{"formula": "NiFe(BO3)2", "sg": "R-3", "xc": "r²SCAN+U", "3d-projected electron count per Ni site in the occupied bands": 8.1, "centroid of the occupied Ni 3d PDOS (EF = 0) [eV]": -3.00, "3d-projected electron count per Fe site in the occupied bands": 5.6, "centroid of the occupied Fe 3d PDOS (EF = 0) [eV]": -6.28, "2p-projected electron count per B site in the occupied bands": 1.0, "centroid of the occupied B 2p PDOS (EF = 0) [eV]": -5.17}